Simulation summary

Within r2SCAN+rVV10, a Sn substitutional on Pb in SbPbF7 (space group P-1) (1 out of 4) is found to have a calculated largest spacing between adjacent energy levels near the Fermi level of 3.668 eV and a calculated HOMO-LUMO energy gap ΔE_HL of 3.668 eV.
Within DFT-PBEsol, the (001) surface of Fe2Ir (space group Cmcm) (8.0 Å film) (remark: not the ground state; doubtful) is found to have a specific surface energy of 2.75 J/m².
Within HISS, a (001) slab of lithium oxide Li2O (space group P4_2/mnm) (12.2 Å thick) is found to have an electron affinity (EA) of 1.23 eV.
Within DFT (r2SCAN), a (10-10) film of Pd6InBi2 (about 13 Å thick (on the ordered crystal's own axes), with Zn for the outermost Pd) is found to have an electronic density of states near the Fermi level (within about 0.2 eV) of 0.350 states/eV per atom.
Within mBEEF, the neutral C interstitial in HfPt2Ag intermetallic (space group P4/mmm) (supercell of 32 atoms) is found to have an electronic density of states near the Fermi level (within about 0.4 eV) of 0.274 states/eV per atom.
Within DFT-PBEsol, L10 AlMn is found to have an electronic density of states near the Fermi level (within about 0.4 eV) of 0.595 states/eV per atom, an electron spin polarization in an energy window around E_F of -40.14 % and a largest local spin magnetic moment μ_spin of 2.286 Bohr magnetons. Measurements on AlMn (τ, P4/mmm) find an ordered moment of 1.94 μB (for Mn).
Within rVV10, a neutral Te-on-Ti antisite (next to 6 Se) in Ti2Hf3Se9Te (space group P3m1) (supercell size: 45 atoms, reference: pure elements) is found to have an energy of formation of 3.38 eV.
Within r2SCAN-L, a (100) slab of calcium thallium bromide CaTl2Br4 (space group C2/m) (18.3 Å thick) is found to have a calculated minimum direct band gap of 3.791 eV.